First-principles data

According to r2SCAN+rVV10, ThAl₂ (P6₃/mmc, #194) has a ρ_calc of 7.40 g/cm³, a cohesive energy Ec of 5.07 eV atom⁻¹ and a DOS at the Fermi level of 0.555 per eV per atom. Measurements on ThAl2 (AlB2 type, P6/mmm) find a density of 6.85 g/cm³ (powder, X-ray density). According to r2SCAN+rVV10, Ni3Se8 (R-3) has a ρ_calc of 6.43 g/cm³, an energy relative to the most stable decomposition products of 26 meV/atom, a cohesive energy Ec of 3.56 eV atom⁻¹ and a DOS at the Fermi level of 0.38 per eV per atom. According to r2SCAN, CaAg₉Al₂ (I4₁/amd, #141) has a ρ_calc of 7.89 g/cm³, an energy relative to the most stable decomposition products of 36 meV/atom, a cohesive energy Ec of 3.03 eV atom⁻¹ and a DOS at the Fermi level of 0.33 per eV per atom. According to r2SCAN+rVV10, MgZn₂O₃ (Cmc2₁, #36) has a ρ_calc of 4.79 g/cm³, an energy relative to the most stable decomposition products of 41 meV/atom and a cohesive energy Ec of 4.35 eV atom⁻¹. According to r2SCAN+rVV10, Ti₆Pd₇Al₁₆ (Fm-3m, #225) has a ρ_calc of 5.45 g/cm³, an energy relative to the most stable decomposition products of 19 meV/atom, a cohesive energy Ec of 4.82 eV atom⁻¹ and a DOS at the Fermi level of 0.28 per eV per atom. At the r2SCAN level, scandium selenite (P6₃/m, #176) shows a ρ_calc of 3.51 g/cm³, an energy relative to the most stable decomposition products of -32 meV/atom and a cohesive energy Ec of 4.88 eV atom⁻¹. At the r2SCAN level, Mg₁₅Hf₄₈SnN₁₆ (Fmm2, #42) shows a ρ_calc of 10.86 g/cm³, an energy relative to the most stable decomposition products of 93 meV/atom, a cohesive energy Ec of 5.90 eV atom⁻¹ and a DOS at the Fermi level of 0.55 per eV per atom. According to r2SCAN+rVV10, NbHTe₂ (R3m, #160) has a ρ_calc of 7.04 g/cm³, an energy relative to the most stable decomposition products of -145 meV/atom and a cohesive energy Ec of 4.09 eV atom⁻¹. According to r2SCAN+rVV10, Dy₂NiSi₂ (C2/m, #12) has a ρ_calc of 7.88 g/cm³, an energy relative to the most stable decomposition products of 5 meV/atom and a DOS at the Fermi level of 0.47 per eV per atom. At the r2SCAN+rVV10 level, Sc₄GeSe₃ (R-3m, #166) shows a ρ_calc of 4.97 g/cm³, an energy relative to the most stable decomposition products of 41 meV/atom, a cohesive energy Ec of 5.28 eV atom⁻¹ and a DOS at the Fermi level of 0.40 per eV per atom. At the r2SCAN level, Cu₈Ga₇RuO₁₆ (P1, #1) shows a ρ_calc of 5.99 g/cm³. At the r2SCAN level, hexagonal Mn₃Ge shows a ρ_calc of 7.22 g/cm³, an energy relative to the most stable decomposition products of 36 meV/atom, a cohesive energy Ec of 3.51 eV atom⁻¹ and a DOS at the Fermi level of 0.59 per eV per atom. At the r2SCAN level, Zr₁₅TiO₃₂ (P1, #1) shows a ρ_calc of 5.70 g/cm³, an energy relative to the most stable decomposition products of 10 meV/atom and a cohesive energy Ec of 7.48 eV atom⁻¹. At the r2SCAN level, Zr₄₂Ru₁₄O₁₄N (P1, #1) (non-spin-polarized) shows a ρ_calc of 7.69 g/cm³, a cohesive energy Ec of 6.68 eV atom⁻¹ and a DOS at the Fermi level of 0.473 per eV per atom. At the r2SCAN+rVV10 level, Zr₈O₂N (P-3m1, #164) shows a ρ_calc of 6.36 g/cm³, an energy relative to the most stable decomposition products of 104 meV/atom, a cohesive energy Ec of 6.72 eV atom⁻¹ and a DOS at the Fermi level of 0.81 per eV per atom. According to r2SCAN, Nd2MgIr2 (P4/mbm) has a ρ_calc of 10.14 g/cm³, an energy relative to the most stable decomposition products of 117 meV/atom and a DOS at the Fermi level of 0.57 per eV per atom.